Simulation summary

slab model of the monoclinic HfO2 (001) surface (P21/c, free-standing, 2 cation layers), relaxed in-plane lattice parameters, as-cut surface areas, clean surfaces
functional: r²SCAN+rVV10
remark: not checked against measurements; the film left that phase as it relaxed, and what it became depends on the search; the k-mesh can miss a band edge
ionisation energy I (mean of top and bottom faces): 8.75 eV
average electron affinity (EA) of the top and bottom surfaces: 3.15 eV
calculated E_gap (counting any surface states): 5.61 eV

free-standing (101) slab of polar orthorhombic (Pca21) Hf0.5Zr0.5O2 with 8 cation layers, polar axis c, Hf and Zr in alternate planes, at -1.5% biaxial strain, bare, faces named by its polarization as cut
functional: r²SCAN+rVV10
remark: not checked against measurements; the film left that phase as it relaxed, and what it became depends on the search; the k-mesh can miss a band edge
ionization energy I at the face with positive polarization charge: 6.63 eV
IE of the P⁻ face: 6.43 eV
electron affinity of the positive polar surface: 2.73 eV
depth of the conduction band minimum below the vacuum level of the negative polar face: 2.53 eV
calculated E_gap (counting any surface states): 3.90 eV

unsupported (101) nanosheet comprising 8 cationic layers of t-ZrO2 (P42/nmc), hkl in the 3.6 × 3.6 × 5.2 Å cell setting, 4 H2O/45 Å² adsorbed on each face
functional: one-shot HSE06 on r²SCAN+rVV10 orbitals and geometries
remark: this method missed its lab check; sensitive to the arrangement of H; the k-mesh can miss a band edge
ionization energy (IE) from the bulk VBM to the mean vacuum level of the two faces: 6.59 eV